Simulation summary

Within hybrid DFT (HSE06), Cu6TaNbTe8 [F-43m, no. 216] is found to have a theoretical bandgap of 1.7 eV. Within DFT (r2SCAN), a (1 1 1)-oriented ErNiZnSi2 surface [P4/nmm, no. 129] (spin polarization neglected) is found to have an electron work function of 4.4 eV.